Computed values

GGA-PBEsol run on silicon (001) (clean, 2x1 reconstruction), band of the Si-Si stretch of SiH3 bonded to Si (one mode per cell) at the reacting site after the step Si2H6(g) → Si2H5* + H* (at the two atoms of one dimer (bare Si and bare C)), cell area 2.4 nm² (remark: the product may have lower forms) finished: harm. freq. = 394 cm^-1
GGA-PBEsol run on NH₂/NH-terminated β-Si₃N₄(0001) (6.0 NH₂ nm⁻², 6.0 NH nm⁻²), band of the wag of NH2 bonded to two Si (one mode per cell) at the reacting site after the step N-MoF5* + N2H4 → N-MoF4(NHNH2)* + HF (earlier: MoF6 binds at N-H and loses F as HF; one surface proton had also moved), cell area 1.5 nm² (remark: such values missed their lab check in r2SCAN+rVV10; the product may have lower forms) finished: harm. freq. = 1228 cm^-1
GGA-PBEsol run on hydroxylated α-cristobalite SiO₂(101) (single silanols, 4.9 OH/nm²), band of the antisymmetric C-H stretch of CH3 bonded to In (4 modes per cell) at the reacting site after the step O-H* + InMe3 → O-InMe2* + CH4, cell area 1.6 nm² (remark: such values missed their lab check in r2SCAN+rVV10; the product may have lower forms) finished: harmonic band position averaged over modes with intensities as weights = 3074 cm^-1
r2SCAN+rVV10 run on Ge(100)-(2×1), with one OH and one H on each dimer, and every OH on the same side of the row, gain peak (mostly the antisymmetric deformation of CH3 bonded to Si) in the infrared difference spectrum (after less before, reacting groups only, field normal to the surface, 20 cm-1 line width) of the step O-H* + SiMe3(NMe2) → O-SiMe3* + HNMe2, 1.3 nm² cell (remark: the product may have lower forms) finished: harm. freq. = 1442 cm^-1
r2SCAN meta-GGA run on sapphire (aluminum(III) oxide), oxygen interstitial neighboring a carbon substitutional on aluminum (Oᵢ–C_Al), charge -1, C1 symmetry, local vibrational mode: the highest of 3, shared by the defect's O and C (remark: its lab check passed, but had no case like this) finished: harm. freq. = 2011 cm^-1, harmonic LVM frequency (defect carbon as ¹³C instead of ¹²C) = 1963 cm^-1, ω_harm (¹⁶O→¹⁸O at defect O) = 1967 cm^-1
r2SCAN meta-GGA run on 4H-carborundum, interstitial oxygen atom neighboring a phosphorus substitutional on carbon (Oᵢ–P_C), 4H polytype, charge -1, Cs symmetry, further mode above the host's phonon bands: the highest of 2, largest on a C with 4 Si as neighbours (remark: the structure may be metastable in r2SCAN) finished: harm. freq. = 984 cm^-1
HSE06 at r2SCAN's lattice run on m-hafnium(IV) oxide, interstitial hydrogen atom neighboring a tantalum substitutional on hafnium (Hᵢ–Ta_Hf), charge 0, C1 symmetry, local vibrational mode: the 2nd highest of 3 finished: harm. freq. = 1285 cm^-1
r2SCAN+rVV10 run on hydroxylated m-ZrO₂(-111) surface at a bridging OH coverage of 4.5 nm⁻², band of the bend of OH bonded to two Zr (the highest in wavenumber of 4 such; one mode per cell) at the reacting site after the step O-H* + MoO2Cl2 → O-MoO2Cl* + HCl, cell area 1.3 nm² (remark: such values missed their lab check in r2SCAN+rVV10; the product may have lower forms) finished: harm. freq. = 855 cm^-1, vibrational wavenumber in the harmonic approximation with hydrogen exchanged for deuterium = 626 cm^-1